Calculations on ScTiAuGa (P4mm) with HSE12 (remark: without LO-TO splitting) yield a maximum zone-center phonon frequency (no LO-TO splitting) of 228 1/cm.

With GGA-PBEsol, we obtain for Hf₂O₈PbSn (C2) (remark: doubtful) a reciprocal of the direction-averaged inverse hole effective mass of 3.079 mₑ.